Simulation summary

r2SCAN run on Co4V3Zn in P4/mmm, tetragonal finished: vanadium 3d density of states at the Fermi energy per eV per vanadium atom = 1.18, cobalt 3d density of states at the Fermi energy per eV per cobalt atom = 0.31, zinc 3d density of states at the Fermi energy per eV per zinc atom = 0.010
r2SCAN run on Cu3Y5 in P4/mmm, tetragonal finished: yttrium 4d density of states at the Fermi energy per eV per yttrium atom = 1.09, copper 3d density of states at the Fermi energy per eV per copper atom = 0.12
r2SCAN run on As3Sb in Pmm2, orthorhombic finished: antimony 5s density of states at the Fermi energy per eV per antimony atom = 0.014, antimony 5p density of states at the Fermi energy per eV per antimony atom = 0.062, arsenic 4s density of states at the Fermi energy per eV per arsenic atom = 0.014, arsenic 4p density of states at the Fermi energy per eV per arsenic atom = 0.065
r2SCAN run on BaCuNiSi in P63mc, hexagonal finished: barium 5d density of states at the Fermi energy per eV per barium atom = 0.52, nickel 3d density of states at the Fermi energy per eV per nickel atom = 0.59, copper 3d density of states at the Fermi energy per eV per copper atom = 0.12, silicon 3p density of states at the Fermi energy per eV per silicon atom = 0.44
r2SCAN run on Y4PtIn in F-43m finished: yttrium 4d density of states at the Fermi energy per eV per yttrium atom = 0.93, platinum 5d density of states at the Fermi energy per eV per platinum atom = 0.13, indium 5s density of states at the Fermi energy per eV per indium atom = 0.022, indium 5p density of states at the Fermi energy per eV per indium atom = 0.43
r2SCAN run on GaP2Ti6 in P-62m, hexagonal finished: titanium 3d density of states at the Fermi energy per eV per titanium atom = 0.48, gallium 4s density of states at the Fermi energy per eV per gallium atom = 0.008, gallium 4p density of states at the Fermi energy per eV per gallium atom = 0.051, phosphorus 3p density of states at the Fermi energy per eV per phosphorus atom = 0.045
r2SCAN run on C3PSc6 in P21/m, monoclinic finished: scandium 3d density of states at the Fermi energy per eV per scandium atom = 0.58, carbon 2p density of states at the Fermi energy per eV per carbon atom = 0.053, phosphorus 3p density of states at the Fermi energy per eV per phosphorus atom = 0.043
r2SCAN run on TiVMn2As4 in P2/m finished: titanium 3d density of states at the Fermi energy per eV per titanium atom = 1.10, vanadium 3d density of states at the Fermi energy per eV per vanadium atom = 0.80, manganese 3d density of states at the Fermi energy per eV per manganese atom = 0.41, arsenic 4s density of states at the Fermi energy per eV per arsenic atom = 0.014, arsenic 4p density of states at the Fermi energy per eV per arsenic atom = 0.19